Computed values

[r2SCAN with half a core hole] low-density amorphous InGaZnO4 (5.53 g/cm³), O atom (neighbours Ga at 1.83 Å (which has 4 O), Ga at 1.85 Å (4 O), Zn at 2.06 Å (4 O)), quenched structure 8, no defects, broadening of 1 eV, energy axis shifted so the ZnO peak matches experiment (remark: such values missed their lab check; a learned potential made the glass): oxygen K-edge XAS onset (0.25 Mb cross-section threshold) = 532.58 eV, intensity-weighted mean energy of the O K-edge absorption (528–548 eV) = 539.16 eV, O K-edge XANES peak energy (peak 1 of 4) = 535.1 eV, O K-edge absorption peak energy (2nd of 4 peaks) = 537.6 eV, O K-edge XAS peak energy E_peak (3rd of 4) = 542.7 eV, X-ray absorption peak energy E_p (O K edge, 4th of 4 peaks) = 546.0 eV
[r2SCAN with half a core hole] amorphous oxide of Ga and Zn in the atomic ratio 5:1, mean spectrum of 8 random O atoms, quenched structure 6, no defects, broadening of 1 eV, energy axis shifted so the ZnO peak matches experiment (remark: such values missed their lab check; a learned potential made the glass): oxygen K-edge XAS onset (0.25 Mb cross-section threshold) = 532.71 eV, intensity-weighted mean energy of the O K-edge absorption (528–548 eV) = 539.28 eV, position of the only O K-edge absorption peak = 535.2 eV